First-principles data

r²SCAN ΔSCF on r²SCAN+rVV10 geometries predicts that a C atom (in CH3AlCl; bonded to 3 H and Al) of the adsorbed product of the step N-H* + AlMe2Cl → N-AlMeCl* + CH4 on β-Si3N4 (0001) with surface densities of 6.0 nm⁻² for NH2 and 6.0 nm⁻² for NH (coverage 0.67 per nm²) (remark: its lab check passed, but had no case like this; the product may have lower forms) has a core-level C 1s binding energy (from the vacuum level of the adsorbate-free surface, calibrated to one measured line) of 287.33 eV. r²SCAN+rVV10//rev-vdW-DF2 gives RuH(PF2)2(PF3)* dissociation to Ru(PF2)2(PF3)* + H* at the (0001) surface of ruthenium (remark: this method puts whole depositions too far uphill; a ligand is bound by another atom than usual) a reaction energy (each species adsorbed separately) of -0.37 eV. ωB97M-V//ωB97X-D3(BJ) gives the gas-phase dissociation SiMeBr⁺ → SiMe + Br⁺ (remark: not checked against measurements) a dissociation energy at 0 K of 7.10 eV. CCSD(T)//ωB97X-D3(BJ) predicts that the gas-phase dissociative ionization e⁻ + CF3CF=CH2 → CF3 + CH2=CF⁺ + 2 e⁻ (parent molecule: 2,3,3,3-tetrafluoropropene) has a thermochemical threshold energy at 0 K of 13.43 eV. PBEsol predicts that polar orthorhombic (Pca21) ZrO2 with Ca on 3.12% of the cation sites and compensating vacancies on 1.56% of the O sites (clamped to the polar phase's (001) plane at -2% biaxial strain, in its own lowest orientation, one quasi-random Zr31CaO63 cell) (remark: not checked against measurements) has an energy relative to the polar Pca21 film of -23.3 meV per formula unit. r²SCAN on HSE06 geometries predicts that W on Si's site in diamond cubic Si (Fd-3m) (charge 0, spin 1, about Td symmetry, nucleus: Si with 3 Si at 2.36 Å and 1 W at 2.45 Å, 2.45 Å from the atom with the most spin, mean of 4 alike) (remark: the isotropic part lacks core polarization) has an isotropic ²⁹Si hyperfine coupling a of 28.4 MHz and an axial ²⁹Si hyperfine coupling b (A∥ = a + 2b) of 0.63 MHz. rev-vdW-DF2 predicts that SiH3 adsorbed on Si-terminated C54-TiSi2(111) precovered with 17.6 Ti per nm² (1.36 nm² cell) (remark: the program warned about an electronic state; an adsorbed state may be short-lived) has a shortest bond from adsorbate Si to surface Ti of 2.46 Å, a shortest bond from adsorbate H to surface Ti of 2.00 Å and a longest Si-H bond length within the adsorbate of 1.65 Å. r²SCAN+rVV10 gives the band of the torsion of OH bonded to Si (the lower in wavenumber of 2 such; one mode per cell) at the reacting site after the step O-H* + SiMe3(NMe2) → O-SiMe2(NMe2)* + CH4 on amorphous SiO2 with a surface OH density of 4.1 nm⁻² (1.5 nm² cell) (remark: one small patch, and a learned potential made the glass; noisy force constants; the product may have lower forms) a share of the named motion in the band of 46 %. LDA on r²SCAN+rVV10 geometries gives the 180° domain wall on (010) in polar orthorhombic (Pca21) HfO2 (with the tetragonal pattern reversed and the polar layers shifted by half a cell, strained across the polar axis by 0% along a and -1.5% along b) (remark: not checked against measurements; the cell's two walls differ) a wall energy of 291.3 mJ/m² and a barrier for the whole wall to move one step (with oxygen staying in its cation tetrahedron) of 578.5 mJ/m². HSE06 on r²SCAN geometries gives an O atom (bonded to 2 In, 1 Ga and 1 Zn at 1.90 to 2.22 Å) in amorphous InGaZnO4 of low density (4.75 g/cm³) (defect-free, quenched sample 5) (remark: such values missed their lab check; a learned potential made the glass) a quadrupole coupling C_Q of ¹⁷O of -1.94 MHz. one-shot HSE06 on r²SCAN+rVV10 orbitals and geometries predicts that a free-standing (011) slab of nonpolar orthorhombic (Pbcn) Hf0.5Zr0.5O2 with 3 cation layers (indexed on a 4.9 × 5.7 × 5.2 Å cell, Hf and Zr in alternate planes, bare) (remark: not checked against measurements; it may have no barrier to the lower form; only metastable; the k-mesh can miss a band edge) has an ionisation energy (face with the higher vacuum level) of 7.80 eV, an ionisation energy (face with the lower vacuum level) of 7.37 eV, an electron affinity (face with the higher vacuum level) of 2.85 eV, an electron affinity (face with the lower vacuum level) of 2.42 eV and a calculated band gap (counting any surface states) of 4.95 eV. transition-state theory on optB88-vdW//r²SCAN+rVV10 predicts that MoCl5 adsorbed on a full inhibitor layer of HCOOH (bound by HCOOH → CHO2* + ½ H2; 5.6 per nm²), less one molecule per cell, on bare TiN(100) (1.78 nm² cell) (remark: not checked against measurements; with estimated vibrations) has a Arrhenius activation energy of molecular desorption (400 °C) of 2.34 eV, a log10 of the rate constant of molecular desorption in s⁻¹ (250 °C) of -3.3, a log10 of the rate constant of molecular desorption in s⁻¹ (400 °C) of 1.7 and a log10 of the rate constant of molecular desorption in s⁻¹ (550 °C) of 4.9. r2SCAN predicts that Ta at the Σ5 (310)[001] symmetric tilt grain boundary in bcc Mo (one solute atom per 0.78 nm²) (remark: not checked against measurements) has a free-surface segregation energy from a substitutional site in bulk Mo (negative if bound) (solute at its most stable site on either fracture surface) of 0.00 eV. scalar-relativistic ωB97M-V gives a single gas-phase pair of neutral Al and Ba atoms (lowest electronic state found, head-on collision, by centre-of-mass energy) (remark: not checked against measurements) a distance of closest approach (at 1000 eV) of 0.554 Å and a distance of closest approach (at 3000 eV) of 0.3714 Å. LDA predicts that layered hexagonal (held flat) Al0.67Sc0.33N with La on 8.33% of the cation sites (clamped to the wurtzite phase's (0001) plane at +3% biaxial strain, one quasi-random Al28Sc16La4N48 cell) (remark: not checked against measurements) has an energy relative to the wurtzite film of 110.6 meV per formula unit. transition-state theory on optB88-vdW//r²SCAN+rVV10 gives the reaction HfCl4 → HfCl3* + Cl* at a full inhibitor layer of butanethiol (bound by BuSH → C4H9* + S* + ½ H2; 2.7 per nm²) on bare W(110) surface (1.48 nm² cell, gas at 10 Pa) (remark: not checked against measurements; from a constrained structure, not a true saddle; the inhibitors move aside, over an unknown barrier; the product can fall back, so it assumes a further step that takes 1 s; the top may be a constrained point on the way into the layer; with estimated vibrations) a log10 of the net rate per site in s⁻¹, ignoring competing reactions (150 °C) of -4.5, a log10 of the net rate per site in s⁻¹, ignoring competing reactions (250 °C) of -6.3 and a log10 of the net rate per site in s⁻¹, ignoring competing reactions (350 °C) of -7.5.